First-principles data

## Rh2NiGa3 (space group P4/mmm), neutral Ni vacancy, 24-atom cell
optB88-vdW results
density of electronic states g(E) within roughly 0.4 eV on either side of the Fermi level: 0.433 states/eV per atom

## InGaAlP3 (space group Pm, #6)
HSE06 results
calculated maximum gap around the Fermi energy: 2.184 eV
calculated highest occupied to lowest unoccupied eigenvalue gap: 2.184 eV

## KNaRu2O6 (001) (space group C2/c, #15), 13.7 Å film
HSE06 results
remark: not the ground state; doubtful
largest on-site spin moment: 0.639 μ_B

## Hf2GaC (space group P6_3/mmc, #194)
r²SCAN+SOC results
density of electronic states g(E) within roughly 0.2 eV on either side of the Fermi level: 0.270 states/eV per atom

## Hf3Co2NiSi3 (11-20) (space group P3m1, #156), 3.9 Å film
SevenNet-l3i5 (machine-learned potential) results
surface energy σ: 1.7 J/m^2

## Sr5Bi2O2 (space group P4/mmm, #123)
DD-r²SCANH results
calculated maximum gap around the Fermi energy: 1.599 eV
calculated highest occupied to lowest unoccupied eigenvalue gap: 1.599 eV

## TlCrVI6 (space group P312, #149)
MACE-MPA-0 (machine-learned potential) results
K_0: 14 GPa

## LaPd2GeSb (110) (space group P4/nmm, #129), 4.5 Å film
HSE12 results
calculated band-gap energy: 0.0 eV

## HfPt3Pd4 (010) (space group Immm, #71), 8.0 Å film
TM results
E_vac − E_F: 4.9 eV

## YCuS2 (001) (space group P2_12_12_1, #19), 12.4 Å film
HSE06 results
valence band maximum below the vacuum level: 6.2 eV

## MgGa2SnN4 (space group Pm, #6)
HSE06 results
calculated maximum gap around the Fermi energy: 2.186 eV
calculated highest occupied to lowest unoccupied eigenvalue gap: 2.186 eV

## V4W5 (001) (space group C2/m, #12), 19.5 Å film
HSE12s results
E_vac − E_F: 3.5 eV

## HgIn4P4S (11-20) (space group R3m, #160), 8.3 Å film
HSE06 results
valence band maximum below the vacuum level: 5.9 eV

## V2CAs2 (space group R-3m, #166), 2D sheet, 2 layers
LDA results
density of electronic states g(E) within roughly 0.2 eV on either side of the Fermi level: 0.699 states/eV per atom

## Sr2HfZrO6 (space group P4/m, #83)
r²SCAN results
effective mass of electrons: 0.53 m0

## LiVSi2O6 pyroxene (110), 12.5 Å film
MVS results
total magnetic moment per atom: 0.2 Bohr magnetons per atom

## Cd4Zn4Se7Te (space group P3m1, #156), indium substituting for cadmium (site 3 of 4), 1 in 12
HSE06 results
remark: doubtful: it includes the strain energy of another functional's geometry
substitutional energy: 1.2 eV

## MnFe7Pd6Ni2 (space group C2, #5)
r²SCAN results
mean atomic volume: 13 Å³ per atom

## CuGa2PSeS (space group C222_1, #20)
LDA results
remark: doubtful: the result may owe much to the strain of another method's geometry
calculated band-gap energy: 0.2 eV

## Sr2CaMg3 (space group P4/mmm), (110) surface, 11.5 Å film
r²SCAN+rVV10 results
E_vac − E_F: 3.0 eV

## Rb2Sb2SSe3 (space group P1, #1)
MN12-SX results
calculated maximum gap around the Fermi energy: 1.897 eV
calculated highest occupied to lowest unoccupied eigenvalue gap: 1.897 eV

## CaBiO2Cl (space group P2_1/m, #11)
MACE-MPA-0 (machine-learned potential) results
formation energy: -2.2 eV atom⁻¹

## Ca2Au2PSb (space group P3m1, #156), tellurium substituting for antimony, 1 in 9
SevenNet-l3i5 (machine-learned potential) results
substitutional energy: -0.9 eV

## VCuAl, (001) film, about 8 Å thick, with Ag for the outermost Cu
PBEsol results
density of electronic states g(E) within roughly 0.2 eV on either side of the Fermi level: 0.667 states/eV per atom

## ScAg2Zn (110) (space group P4mm, #99), 7.0 Å film
r²SCAN+D3(BJ) results
calculated band-gap energy: 0.0 eV

## Ta2WO6 (space group C2/m)
PBEsol results
mean atomic volume: 11 Å³ per atom

## CaNiCuSi2 (space group I-4m2, #119), neutral nitrogen at an interstitial site, 25-atom cell, from the pure elements
LDA results
remark: doubtful: it includes the strain energy of another functional's geometry
formation enthalpy: -1.5 eV

## CoCuAl (space group P21/m), (100) surface, 3.8 Å film
HSE03 results
E_vac − E_F: 4.4 eV

## CaLaPdCu (space group Pm, #6)
PBEsol results
Debye temperature from elastic wave velocities: 216.0 K

## Co3GaAl3 (space group R-3m, #166)
optB88-vdW results
density of electronic states g(E) within roughly 0.4 eV on either side of the Fermi level: 0.535 states/eV per atom
spin polarization P close to the Fermi level: 8.23 %
largest on-site spin moment: 0.234 μ_B

## Be4B (space group P4/nmm), (100) surface, 10.0 Å film
PBEsol results
surface energy σ: 2.2 J/m^2

## VCoSi (11-20) (space group R-3m, #166), 5.6 Å film
PBEsol results
largest on-site spin moment: 1.609 μ_B